Simulation summary

ordered Hf₁.₅Ti₁.₅CN₂ (space group Cm), Va_Ti⁰ (next to 2 C and 4 N), 36-atom supercell, elemental reference states by MACE-MPA-0 (machine-learned potential) => formation energy 4.15 eV
ScGe2SbTe5 (space group P3m1), neutral Ge-on-Te antisite (next to 6 Ge), 36-atom cell, from the pure elements by rev-vdW-DF2 => formation energy 1.62 eV
YB₆ (space group Pm3̄m), Va_B⁰, supercell of 28 atoms, under boron-rich conditions by GGA-PBEsol => formation energy 2.86 eV
Cu₂SrSb₂ (space group P4/nmm), Va_Cu⁰ (5-fold site), 30-atom supercell, elemental reference states by GGA-PBEsol => formation energy 0.26 eV
TaWMoSi6 (space group Cm), neutral Ta-on-Si antisite (next to 3 Mo, 5 Si and 2 Ta), 27-atom cell, from the pure elements by GGA-PBEsol => formation energy 2.28 eV
ordered Sn₀.₈₇₅Si₀.₁₂₅ (space group P4̄3m), Va_Sn⁰ (next to 1 Si and 3 Sn), supercell of 32 atoms, under tin-rich conditions by SevenNet-0+D3(BJ) (machine-learned potential) => formation energy 0.90 eV
Ti (space group P6/mmm), Hᵢ⁰, 36-atom supercell, elemental reference states by GGA-PBEsol => formation energy -0.61 eV
SiO₂ (space group P1), Va_O⁰ (site 1 of 8), supercell of 24 atoms, under silicon-rich conditions by r²SCAN (remark: doubtful: it includes the strain energy of another functional's geometry) => formation energy 1.56 eV
zinc-blende AlAs, Va_As⁰, supercell of 32 atoms, under aluminum-rich conditions by PBE+D3(BJ) (remark: doubtful: it includes the strain energy of another functional's geometry) => formation energy 3.66 eV
ordered In₀.₅Al₀.₅P₀.₅As₀.₅ (space group R3m), Alᵢ⁰, 28-atom supercell, elemental reference states by r²SCAN (remark: doubtful: it includes the strain energy of another functional's geometry) => formation energy 3.29 eV
ordered AlP₀.₇₅As₀.₂₅ (space group Pm), Al_P⁰ (site 1 of 3), 32-atom supercell, elemental reference states by WC (remark: doubtful: it includes the strain energy of another functional's geometry) => formation energy 4.41 eV
perovskite MgKF₃, Va_K⁰, 35-atom supercell, elemental reference states by GGA-PBEsol => formation energy 6.57 eV
Ga₄SrCsH₄ (space group P2/m), Va_H⁰ (site 2 of 2), 40-atom supercell, elemental reference states by GGA-PBEsol => formation energy 0.68 eV
ordered Ga₀.₆Al₀.₄P₀.₈As₀.₂ (space group Imm2), Va_Ga⁰ (next to 2 As and 2 P), 30-atom supercell, elemental reference states by GGA-PBE => formation energy 3.84 eV
MnCs₂Te₂ (space group C2/c), Hᵢ⁰, 30-atom supercell, elemental reference states by LDA (remark: doubtful: it includes the strain energy of another functional's geometry) => formation energy 0.59 eV
GaNiS₂Br₂ (space group Pmm2), Va_Ni⁰, 24-atom supercell, elemental reference states by PET-OMat-S (machine-learned potential) (remark: doubtful: it includes the strain energy of another functional's geometry) => formation energy 2.19 eV